1. AgTe2I (C2): r2SCAN+rVV10 average volume per atom 36 Å3/atom
2. Ti2CN (R-3m): r2SCAN D_calc 5.16 g/cm³, E_hull (compound itself excluded from the hull) 1 meV atom⁻¹, atomisation energy per atom 6.94 eV atom⁻¹, total density of states (TDOS) at EF 0.33 per eV per atom
3. Re2TeSe3 (P-1): optB86b-vdW calculated band gap 0.9 eV
4. PdPt4Ga3 (Cmmm): PBE D_calc 14.98 g/cm³, atomisation energy per atom 4.79 eV atom⁻¹, total density of states (TDOS) at EF 0.31 per eV per atom